Calculated properties

PBEsol+U run on CoCu3C6N6 in P-31m finished: computed band-gap energy = 3.50 eV
PBEsol+DMFT run on tetragonal Sn2Ga4FeSc2 in I4/mmm, under biaxial strain of -0.75% in the (001) plane finished: maximum dynamically screened moment of a d shell in the paramagnetic state = 0.170 Bohr magnetons, largest instantaneous d-shell magnetic moment = 1.714 Bohr magnetons, ratio of the quasiparticle effective mass to the band mass = 1.153